DFT results

As measured, BePo (F-43m) has a density of 7.3 g/cm³ (sphalerite). Calculations on zinc-blende BePo [F-43m] with DFT-r2SCAN yield a density of 7.16 g/cm³, an energy above competing phases of -115 meV/atom and a cohesive energy of 3.11 eV/atom. Calculations on tetragonal GaNbTe [P4/nmm, #129] with DFT-r2SCAN yield a density of 7.44 g/cm³, an energy above competing phases of 101 meV/atom, a cohesive energy of 4.24 eV/atom and a states at Fermi level of 0.38 per eV per atom. Calculations on trigonal TiNb$_{16}$Cu [P-31m, #162] with DFT-r2SCAN yield a density of 8.36 g/cm³, a cohesive energy of 6.14 eV/atom and a states at Fermi level of 1.201 per eV per atom. Calculations on tetragonal BaLaSi$_{4}$ [I-4m2, #119] with DFT (LDA) yield a density of 4.85 g/cm³ and a states at Fermi level of 0.41 per eV per atom.